Computed values

| compound | symmetry | functional | crystal density [g cm⁻³] | cohesion energy [eV atom⁻¹] |
|---|---|---|---|---|
| ZrAs2O5 | P1 | r²SCAN+rVV10 | 5.16 | 5.43 |